Task: estimate the harmonic transition-state theory on RPBE//rev-vdW-DF2 result for the reaction cyclo[C(CCH)CHCHCHCHCH]* → cyclo[C(CCH)CCHCHCHCH]* + H* on Mo(110) precovered with 10.7 O per nm² (in-plane cell area 1.12 nm²) (remark: the layer rearranges into a higher form than its reference, and a lower one may exist; the layer rearranges into a lower form than its reference; the layer has a lower arrangement that the search missed).
Answer: log10 of the reverse rate constant in s⁻¹ at 300 °C, per site at unit coverages 4.7